Ir8Rh8Sc6Ge7 [Fm-3m]; r2SCAN; formation enthalpy: -0.74 eV/atom
BiNi2Mg [Amm2]; r2SCAN+rVV10; formation enthalpy: -0.04 eV/atom
KFe2Ge4O11(OH) [P-1]; r2SCAN+U; formation enthalpy: -1.81 eV/atom
SrC2 [C2/m]; PBEsol; formation enthalpy: 0.05 eV/atom; vs lab value: SrC2 (I4/mmm): formation enthalpy = -18 kcal/mol, or -0.26 eV/atom (298 K)